Computed values

The reaction O-H* + O-Al(OH)2* → (O)2Al(OH)* + H2O (condensation; following O-H* + AlMe3 → O-AlMe2* + CH4 and then O-AlMe2* + H2O → O-AlMe(OH)* + CH4 and then O-AlMe(OH)* + H2O → O-Al(OH)2* + CH4; the grafted Al is bonded to one O and one OH of the surface) on a-SiO₂ slab with a surface OH concentration of 4.1 per nm² (in-plane supercell area of 1.45 nm²) was studied in r2SCAN+rVV10 (remark: one patch of a glass that a learned potential made; charges from the smooth valence density), where its QTAIM charge on the reacting H atom at the transition state equals 0.64 e and its QTAIM charge on the reacting Al atom at the transition state equals 2.49 e.